Calculated properties

Task: estimate the r2SCAN+rVV10 result for SnBrCl (Pnma).
Answer: E_form -1.04 eV/atom

Q: What does r²SCAN give for chalcopyrite In0.5Ga0.5Sb?
A: The E_form is -0.23 eV/atom.

Q: What does HSE give for AgCuZnGeSe4 (I-4, no. 82)?
A: The computed Eg is 1.09 eV.

Q: What does HSE give for AgZn2InTe4 (I-4)?
A: The computed minimum direct energy gap is 1.34 eV.

Task: estimate the PBE0 result for BaSr3O4 (Pm-3m).
Answer: atomic volume 18.2 Å^3/atom

Task: estimate the DD-RSH-CAM result for Bi2WO6 (Pca21).
Answer: computed band gap energy Eg from DD-RSH-CAM 3.76 eV

Q: What does r2SCAN+rVV10 give for Ga4As3N (P-43m, no. 215)?
A: The shear modulus G is 52 GPa and the modulus of elasticity in tension is 131 GPa.

When LiInSe2 (orthorhombic, Pna21) is measured, the density is 4.47 g/cm³.
Q: What does r²SCAN give for chalcopyrite lithium indium selenide?
A: The volumetric mass density is 4.41 g/cc, the energy relative to the most stable decomposition products is -72 meV/atom and the atomization energy per atom is 3.31 eV/atom.

As measured, PtO2 (phase not stated) has a density of 10200 kg/m³ (298 K).
Task: estimate the r²SCAN result for platinum(IV) oxide (Pa-3, no. 205).
Answer: volumetric mass density 12.67 g/cc, energy relative to the most stable decomposition products 54 meV/atom and atomization energy per atom 4.36 eV/atom

Task: estimate the r²SCAN result for Sr2ScIrO6 (C2/m, no. 12).
Answer: maximum local magnetic moment 0.84 μB, μ0M 0.18 T, modulus of the electron spin polarization P(EF) 100 % and E(lowest non-FM order) − E(FM) 27 meV per magnetic atom

Measurements on KZnF3 (Pm-3m) find a shear modulus of 39.2 GPa (cubic perovskite, 295 K, Hill average of measured single-crystal elastic constants, ultrasonic pulse).
Task: estimate the r2SCAN+rVV10 result for perovskite potassium trifluorozincate.
Answer: shear modulus G 41 GPa and modulus of elasticity in tension 108 GPa

Task: estimate the r2SCAN+rVV10 result for a neutral nitrogen-site vacancy in Pr4UN5 (I4/m, no. 87) (N-rich).
Answer: formation energy E_f 4.10 eV

Q: What does r²SCAN give for LuAlSi (Cmcm, no. 63)?
A: The volumetric mass density is 6.92 g/cc, the energy relative to the most stable decomposition products is -8 meV/atom, the atomization energy per atom is 4.81 eV/atom and the density of states at the Fermi energy is 0.26 per eV per atom.

Task: estimate the r²SCAN result for Gd11BiAl20O48 (F222, no. 22).
Answer: bulk modulus K 184 GPa

Task: estimate the r²SCAN result for MnFeGa2 (P4/mmm, no. 123).
Answer: E_form -0.18 eV/atom

Q: What does r²SCAN give for the (116) face of magnesium germanium arsenide (I-42d, no. 122)?
A: The surface energy is 0.74 J/m².

Task: estimate the r²SCAN result for the (0001) face of Ba2Cu2Al (R-3m, no. 166).
Answer: adsorption energy of intact H2 (r²SCAN) -0.07 eV

Task: estimate the r²SCAN result for BaIrGe3 (I4mm, no. 107).
Answer: volumetric mass density 8.53 g/cc, energy relative to the most stable decomposition products -20 meV/atom, atomization energy per atom 4.72 eV/atom and density of states at the Fermi energy 0.34 per eV per atom

Q: What does r²SCAN give for the (210) face of TaNb4Sb4 (I4/m, no. 87) (remark: perhaps lowered by a distortion)?
A: The surface energy is 0.95 J/m².

Task: estimate the r²SCAN result for Hf3Al3C5 (P63/mmc).
Answer: atomic volume 11.9 Å^3/atom

Task: estimate the r²SCAN result for the (310) face of NdMn4Si2 (P4_2/mnm, no. 136).
Answer: vacuum work function 4.08 eV

Task: estimate the r²SCAN result for rhombohedral BFO (R3c, no. 161).
Answer: spontaneous weak-ferromagnetic magnetisation μ_0M 7.8 mT

Task: estimate the r2SCAN+rVV10 result for CaSn2O3 (Pnma, no. 62).
Answer: E_form -2.04 eV/atom

Q: What does r²SCAN give for Y2Al3Si (R-3m, no. 166)?
A: The atomic volume is 19.3 Å^3/atom.